Simulation summary

amorphous InGaZnO4 (quenching rate = 3 K/ps) with one O atom replaced by N, site: O, original bonds: O–Ga 1.84 Å, O–Ga 1.86 Å, O–In 2.20 Å
functional: HSE06 (relaxed in HSE06)
remark: a learned potential made the glass; not checked against measurements, and a related check on crystals missed; the RPA puts such levels lower in energy; one site in one model; includes a lasting rearrangement of the glass
E_CBM - E(1+/1−): 1.27 eV